Simulation summary

| Formula | Symmetry | Case | Theory | Theoretical smallest direct gap [eV] |
|---|---|---|---|---|
| Ba8Sn3GeP8 | P1 | - | DFT-HSE06 | 0.900 |
| monoclinic calcium metavanadate (CaV$_2$O$_6$) | C2/m | - | DFT-HSE06 | 4.619 |
| tetragonal lanthanum arsenate (LaAsO$_4$) | I4$_1$/amd | with the lattice vectors of LaVO$_4$ | DD-r2SCANH | 7.508 |
| orthorhombic magnesium gallate (MgGa$_2$O$_4$) | Pnma | - | evGW0@r2SCAN | 5.606 |